First-principles data

Compound & Space group & Case & Method & Remark & Result \\
\hline
K$_2$PdF$_3$Cl & Amm2 & - & AM05 & doubtful & computed maximum bandgap in the neighbourhood of the Fermi energy 1.964 eV \\
Mg$_3$Zr$_2$(0001) slab & R$\bar{3}$m & 12.9 Å thick & DFT (r2SCAN) & - & mean nearest-neighbour distance 3.212 Å; height difference between the highest and lowest nuclei in the film 10.51 Å; minimum interatomic distance 3.208 Å \\
W$_2$VSnS$_8$ & Imm2 & neutral Vac$_\text{S}$ (site 4 of 4), 24-atom supercell & vdW-DF-cx & - & mean density of states in a window of roughly ±0.4 eV centred on E$_F$ 0.174 states/eV per atom; spin polarization ratio near the Fermi energy 40.34 %; M$_{tot}$ per cell 1.734 μB; max. atomic spin moment m$_s$ 1.069 μB \\
HfNb$_2$WN$_2$ & P4mm & neutral W$_\text{Hf}$, pure-element reservoirs, 24-atom supercell & DFT (r2SCAN) & - & defect formation energy 2.12 eV \\
Ta$_3$WMo$_2$ & P4/mmm & - & PET-MAD-S 1.6 (machine-learned potential) & - & E$_f$ -0.16 eV per atom \\
anti-PbCl2-type Cs$_2$S(001) slab & - & 15.4 Å thick & DFT (PBEsol) & - & E$_{vac}$ − E$_{VBM}$ 2.77 eV \\
Al$_2$BiSbO$_8$(010) slab & Cmmm & 9.8 Å thick & DFT (PBEsol) & - & surface energy σ 0.80 J/m² \\
Mg$_2$Cd$_5$ZnS$_8$ & Cm & neutral H$_\text{i}$, 32-atom supercell & r²SCAN+D4 & - & computed maximum bandgap in the neighbourhood of the Fermi energy 1.995 eV; computed energy separation between the highest filled and lowest empty states 0.000 eV \\
Ba$_6$PdN & C2/m & Pb$_\text{Pd}$, 16.7% Pb-doped & hybrid DFT (HSE06) & - & mean density of states in a window of roughly ±0.4 eV centred on E$_F$ 0.820 states/eV per atom \\
MnNiZn$_6$ & P4/mmm & neutral V$_\text{Mn}$, 32-atom supercell & DFT (PBEsol) & - & mean density of states in a window of roughly ±0.4 eV centred on E$_F$ 0.392 states/eV per atom; spin polarization ratio near the Fermi energy -12.91 %; M$_{tot}$ per cell 8.339 μB; max. atomic spin moment m$_s$ 2.939 μB \\
YClBr$_2$ & C2/m & Te$_\text{Br}$, 1 in every 16 substituted & HSE06+D3(BJ) & - & computed maximum bandgap in the neighbourhood of the Fermi energy 1.998 eV; computed energy separation between the highest filled and lowest empty states 1.861 eV; M$_{tot}$ per cell 1 μB; max. atomic spin moment m$_s$ 0.635 μB \\
Mg$_2$MnGaN$_4$ & Pmn2$_1$ & neutral V$_\text{N}$ (site 2 of 3), pure-element reservoirs, 32-atom supercell & SevenNet-0 (machine-learned potential) & - & defect formation energy 1.36 eV \\